Computed values

Formula  Space group  Case  Theory  DOS within ~0.4 eV of E<sub>F</sub> [states/eV per atom]  Spin polarisation near the Fermi level [%]  Largest on-site spin moment [Bohr magnetons]  Elastic strain energy [meV atom⁻¹]  Average in-plane normal stress (+ tensile, − compressive) [GPa]
MnSe<sub>4</sub>SrTi  Imma  +3% (001) biaxial strain, out-of-plane dimension fixed  GGA-PBEsol  0.275  55.08  4.151  14.39  2.925